Calculated properties

the (10-10) Sc2Zr3N4 surface (P-3m1) (slab thickness = 11.1 Å) was studied in DFT (r2SCAN), where its E_surf equals 2.6 J/m². A neutral Sc vacancy (site 1 of 2) in Sc2GaAlN4 (Pm) (32-atom cell, from the pure elements) was studied in SevenNet-0+D3(BJ) (machine-learned potential), where its formation energy E_f equals 9.1 eV. A neutral indium vacancy defect (Vac_In) in Y5Ag2In (I4/mcm) (periodic cell with 32 atoms) was studied in hybrid DFT (HSE06), where its D(E) averaged from about 0.4 eV below to about 0.4 eV above EF equals 0.893 states/eV per atom. Within DFT (LDA), potassium-site barium (Ba_K) (8-fold site) in K2P3 (Fddd) (sublattice concentration 1/16) (remark: doubtful: it includes the strain energy of another functional's geometry) is found to have a substitutional energy of -0.7 eV. Pt2Ag3 (P42/m) was studied in optB88-vdW, where its D(E) averaged from about 0.2 eV below to about 0.2 eV above EF equals 0.491 states/eV per atom. Silver-site zinc (Zn_Ag) in PtAg2Cu3 (Pmmm) (sublattice concentration 1/12) was studied in hybrid DFT (HSE06), where its D(E) averaged from about 0.4 eV below to about 0.4 eV above EF equals 0.244 states/eV per atom. A neutral F interstitial in RbMgIrCl6 (P312) (27-atom cell, from the pure elements) was studied in SevenNet-0+D3(BJ) (machine-learned potential), where its formation energy E_f equals -1.5 eV. Within TASK, La2PtN2 (I4/mmm) (remark: doubtful: so small a gap may close between the k-points) is found to have a calculated Eg of 0.1 eV.